When orthorhombic Hf₂ZrIrAu₂Ga₃ (Amm2) is calculated with DFT (r2SCAN), the heat of formation is -0.72 eV atom⁻¹.
When orthorhombic Y₅RuPd₂ (Pbam) is calculated with DFT (r2SCAN), the heat of formation is -0.58 eV atom⁻¹.
We ran r2SCAN+rVV10 on rhombohedral Mg₃GeI₈ (R3̄m) and found that its heat of formation is -0.99 eV atom⁻¹.
When monoclinic PdAuO₂ (C2/m) is calculated with DFT (r2SCAN), the heat of formation is -0.34 eV atom⁻¹.
We ran DFT (r2SCAN) on tetragonal Ca₂VPt₇P₃ (I4̄m2) and found that its heat of formation is -0.94 eV atom⁻¹.
We ran r2SCAN+rVV10 on rhombohedral Rb₂HgGeBr₆ (R3̄) and found that its heat of formation is -1.14 eV atom⁻¹.
We ran DFT (r2SCAN) on hexagonal V₄ZnAsN₂ (P6̄m2) and found that its heat of formation is -0.77 eV atom⁻¹.
We ran r2SCAN+rVV10 on trigonal Nb₂VTe₂Se₄ (P3m1) and found that its heat of formation is -0.79 eV atom⁻¹.
We ran r2SCAN+rVV10 on monoclinic K₂HoYSe₄ (P2/m) and found that its heat of formation is -2.06 eV atom⁻¹.
We ran r2SCAN+rVV10 on orthorhombic Rb₂ZrSe₃ (Cmcm) and found that its heat of formation is -1.59 eV atom⁻¹.
When triclinic Co₇Al₁₂ (P1̄) is calculated with DFT (r2SCAN), the heat of formation is -0.39 eV atom⁻¹.
When TlBiHgF6 (P-31c) is calculated with DFT (r2SCAN), the heat of formation is -2.04 eV atom⁻¹.